Simulation summary

According to ωB97M-V/SMD//B3LYP-D4 with no outer waters, [Hg(C5H7O2)(H2O)]+ in aqueous media (linear, singlet, ligand bound by 1 C; ligand, in any protonation state: acetylacetonate) has a Wiberg bond order of the Hg–C bond to the ligand of 0.68 and a Hg–OH2 Wiberg bond index of 0.20.